Computed values

compound & symmetry & case & theory & result & lab value \\
\hline
realgar (As$_4$S$_4$) & P2$_1$/c & - & HSE & theoretical min. direct gap 2.68 eV; theoretical E$_g$^SOC 2.54 eV & band gap 2.4 eV (α-realgar) \\
AgBi$_{15}$O$_8$F$_{32}$ & P1 & (1-11)-oriented surface & r2SCAN+rVV10 & surface energy per unit area 0.50 J m-2 & - \\
HgVO$_3$ & Pnma & - & r2SCAN+U & magnetization M 0.00 μB per atom & - \\
KCuZnTiSe$_3$S & P1 & - & r²SCAN & modulus of rigidity 9 GPa; E-modulus 24 GPa & - \\